DFT results

Formula & Case & Theory & Remark & Transition level above valence band of Si0.25Ge0.75 (+2/0) [eV] \\
\hline
regular Si-Si bond with added 2 H near the interface of SiO2 on relaxed Si0.25Ge0.75(001) & distance from interface 2 into the Si$_{0.25}$Ge$_{0.75}$: 0.7 Å & HISS & one site in one model; one charge is only metastable; the passivant doesn't stay bonded at the defect; the same calculation in HSE06 missed its lab check & -1.36 \\